{"formula": "Ca1 H3 Ir1", "sg": "Pm-3m, no. 221", "xc": "r²SCAN", "formation energy [eV per atom]": -0.56}